1. AlMo2C MAX phase: r2SCAN average partial charge on molybdenum by Bader partitioning 0.38 e, average partial charge on aluminum by Bader partitioning 0.68 e, average partial charge on carbon by Bader partitioning -1.43 e
2. cubic RuHfTe (F-43m): r2SCAN average partial charge on hafnium by Bader partitioning 1.60 e, average partial charge on ruthenium by Bader partitioning -1.13 e, average partial charge on tellurium by Bader partitioning -0.47 e
3. LaCoGe2 (Cmmm): r2SCAN average partial charge on lanthanum by Bader partitioning 1.50 e, average partial charge on cobalt by Bader partitioning -0.26 e, average partial charge on germanium by Bader partitioning -0.62 e
4. hexagonal Zn3Ni2Ti3 (P-62m): r2SCAN average partial charge on titanium by Bader partitioning 1.36 e, average partial charge on nickel by Bader partitioning -1.33 e, average partial charge on zinc by Bader partitioning -0.47 e
5. cubic MnMg3O4 (Pm-3m): r²SCAN+U average partial charge on magnesium by Bader partitioning 1.75 e, average partial charge on manganese by Bader partitioning 1.46 e, average partial charge on oxygen by Bader partitioning -1.68 e
6. monoclinic MnSb4S7 (C2/m): r²SCAN+rVV10 average partial charge on manganese by Bader partitioning 1.28 e, average partial charge on antimony by Bader partitioning 1.30 e, average partial charge on sulfur by Bader partitioning -0.92 e
7. triclinic Ag8GeTe6 (P1): r²SCAN+rVV10 average partial charge on silver by Bader partitioning 0.17 e, average partial charge on germanium by Bader partitioning 0.46 e, average partial charge on tellurium by Bader partitioning -0.30 e
8. CaCr6Ge6 (Amm2): r2SCAN average partial charge on calcium by Bader partitioning 1.34 e, average partial charge on chromium by Bader partitioning 0.53 e, average partial charge on germanium by Bader partitioning -0.75 e
9. In2Se3 (I41md): r²SCAN+rVV10 average partial charge on indium by Bader partitioning 1.11 e, average partial charge on selenium by Bader partitioning -0.74 e
10. tetragonal Ir4Ta3Ti (P4/mmm): r2SCAN average partial charge on titanium by Bader partitioning 1.55 e, average partial charge on tantalum by Bader partitioning 1.30 e, average partial charge on iridium by Bader partitioning -1.36 e
11. rhombohedral GaFe3N (R-3m): r2SCAN average partial charge on iron by Bader partitioning 0.52 e, average partial charge on gallium by Bader partitioning -0.08 e, average partial charge on nitrogen by Bader partitioning -1.49 e
12. monoclinic InCu2Te3 (Cc): r²SCAN+rVV10 average partial charge on copper by Bader partitioning 0.22 e, average partial charge on indium by Bader partitioning 0.77 e, average partial charge on tellurium by Bader partitioning -0.40 e
13. tetragonal Ni2ZrMgSb2 (I-42d): r2SCAN average partial charge on magnesium by Bader partitioning 1.62 e, average partial charge on zirconium by Bader partitioning 1.56 e, average partial charge on nickel by Bader partitioning -0.88 e, average partial charge on antimony by Bader partitioning -0.71 e
14. monoclinic Cr2PdNa3Se6 (C2/m): r2SCAN average partial charge on sodium by Bader partitioning 0.85 e, average partial charge on palladium by Bader partitioning 0.38 e, average partial charge on chromium by Bader partitioning 1.29 e, average partial charge on selenium by Bader partitioning -0.92 e
15. orthorhombic Na2SiAs2 (Ibam): r2SCAN average partial charge on sodium by Bader partitioning 0.84 e, average partial charge on silicon by Bader partitioning 1.16 e, average partial charge on arsenic by Bader partitioning -1.42 e
16. K2LiRhH6 (P-3m1): r2SCAN average partial charge on potassium by Bader partitioning 0.82 e, average partial charge on lithium by Bader partitioning 0.87 e, average partial charge on rhodium by Bader partitioning 0.08 e, average partial charge on hydrogen by Bader partitioning -0.43 e
17. orthorhombic Ru2CaSb3 (Cmcm): r2SCAN average partial charge on calcium by Bader partitioning 1.39 e, average partial charge on ruthenium by Bader partitioning -0.50 e, average partial charge on antimony by Bader partitioning -0.13 e
18. monoclinic CuLaSrTe3 (P2_1/m): r²SCAN+rVV10 average partial charge on strontium by Bader partitioning 1.49 e, average partial charge on lanthanum by Bader partitioning 1.72 e, average partial charge on copper by Bader partitioning 0.17 e, average partial charge on tellurium by Bader partitioning -1.13 e
19. Ti4Mo2C3P3 (C2/c): r2SCAN average partial charge on titanium by Bader partitioning 1.62 e, average partial charge on molybdenum by Bader partitioning 1.19 e, average partial charge on carbon by Bader partitioning -1.77 e, average partial charge on phosphorus by Bader partitioning -1.19 e
20. Tl2Zn(SeO4)2·6H2O (P21/c): r2SCAN average partial charge on thallium by Bader partitioning 0.85 e, average partial charge on zinc by Bader partitioning 1.45 e, average partial charge on hydrogen by Bader partitioning 0.64 e, average partial charge on selenium by Bader partitioning 2.94 e, average partial charge on oxygen by Bader partitioning -1.19 e
21. rhombohedral In2Rh3Se2 (R-3m): r2SCAN average partial charge on rhodium by Bader partitioning -0.28 e, average partial charge on indium by Bader partitioning 0.83 e, average partial charge on selenium by Bader partitioning -0.41 e
22. monoclinic Y3LaSe6 (P2_1/m): r²SCAN+rVV10 average partial charge on lanthanum by Bader partitioning 1.85 e, average partial charge on yttrium by Bader partitioning 1.97 e, average partial charge on selenium by Bader partitioning -1.29 e
23. HfMnGe (I4/mmm): r2SCAN average partial charge on hafnium by Bader partitioning 1.42 e, average partial charge on manganese by Bader partitioning 0.22 e, average partial charge on germanium by Bader partitioning -1.64 e
24. orthorhombic TlPr2 (Pmmn): r2SCAN average partial charge on praseodymium by Bader partitioning 0.94 e, average partial charge on thallium by Bader partitioning -1.87 e